DFT results

Bi3SbTe6 in Cm by PBE+D3(BJ) => lattice constant a 20.28 Å, lattice constant b 4.356 Å, lattice constant c 7.553 Å, density 7.596 g/cm³, mean distance to the nearest neighbour 3.069 Å, β of the conventional cell 97.10 °
Ge4Sn in No. 160, (010) biaxial strain, ε = +2.4% by MACE-MPA-0 (machine-learned potential) => volume 26.4 Å³/atom